* pristine TiN(100), surface Ti atom (bonded to 5 N, and to Cl of the adsorbate; 0.1 Å below the adsorbate-free surface's top heavy atom; one of 3 alike) beside reacted SiHCl3 (split into Cl2HSi (on Ti) and Cl (on Ti)), adsorption density 0.86 nm⁻²: RPBE ΔSCF on r2SCAN+rVV10 geometries (remark: its lab check passed, but had no case like this; its calibration, in a metal, may not carry over; other products may be lower) core-level Ti 2p3/2 binding energy (from the Fermi level, calibrated to one measured line) 454.95 eV
* bare, unpassivated (001) surface of the C54 polymorph of TiSi2, surface Ti atom (bonded to 8 Si, and to I of the adsorbate; level with the adsorbate-free surface's top heavy atom; one of 2 alike) beside intact adsorbed SiH2I2, adsorption density 0.64 nm⁻²: r2SCAN ΔSCF on r2SCAN+rVV10 geometries (remark: its lab check passed, but had no case like this; the thin slab distorts; the surface is metastable, as it has a lower form; its calibration, in a metal, may not carry over; at best metastable, as a reacted form is lower) core-level Ti 2p3/2 binding energy (from the Fermi level, calibrated to one measured line) 453.84 eV